DFT results

* amorphous AlOF model, reaction Al(Me2amd)* + 2 F* → Al vacancy + AlF2(Me2amd)(g) (Me2amd = N,N'-dimethylacetamidinate) at a top Al atom (originally bonded to 4 F and 2 O), rebuilt surface structure, A_cell = 1.39 nm²: ωB97M-V//r2SCAN+rVV10 (remark: not checked against measurements; one site of one small amorphous model) etch product desorption energy 5.52 eV